Calculated properties

1. K2Ga2O2TeS [No. 25], 3/3 SL: GGA-PBEsol formation energy from the elements -1.12 eV/atom
2. Cd4SeTe3 [No. 160]: GGA-PBEsol median energy of optical transitions 3.913 eV
3. Hf2Zr2FeCoNi2 [No. 38], 2/2 SL: HSE06 hybrid DFT electronic density of states near the Fermi level (within about 0.4 eV) 0.593 states/eV per atom
4. Au [Im-3m]: sX-LDA computed E_g 0.00 eV [measured: Au (phase not stated): band gap = 0 eV (a metal, no gap)]
5. LaCl2I [No. 11]: GGA-PBEsol cell volume per atom 29.0 Å³/atom
6. TiNbIr2SiGe [No. 156], 1/1 SL: DFT-LDA (remark: doubtful: the cells may differ in a second way, such as a distortion that only some of them made, so their differences needn't come from the stated change) formation energy from the elements -0.76 eV/atom
7. MnCu4ZnIn2 [No. 123]: AM05 net magnetization 0.43 μB/atom
8. Fe6AlCd [No. 200], 1/1 SL: GGA-PBEsol formation energy from the elements 0.14 eV/atom
9. Hf2Cu3 [P4/nmm]: SevenNet-0 (machine-learned potential) C44 33.31 GPa, highest zone-center phonon frequency of the computed cell 205.2 cm⁻¹, Poisson's ratio ν_H in the Hill approximation 0.407, polycrystalline longitudinal elastic wave velocity v_l 3.939 km s⁻¹, polycrystalline transverse sound velocity 1.560 km s⁻¹, Debye characteristic temperature from elastic data 209.1 K
10. Ga2AlInPAs3 [Pm], 3 + 3 superlattice: HSE06 hybrid DFT average distance d_avg from Al to the 4 nearest atoms 2.449 Å, average distance d_avg from In to the 4 nearest atoms 2.582 Å
11. MoWB4 [No. 160], 1/1 SL: r2SCAN+rVV10 electronic density of states near the Fermi level (within about 0.4 eV) 0.276 states/eV per atom
12. Ti3Mn3O [P-31m], 2 + 2 superlattice: GAM electronic density of states near the Fermi level (within about 0.4 eV) 0.777 states/eV per atom, spin polarisation near the Fermi level -13.83 %, maximum local spin moment 3.385 μ_B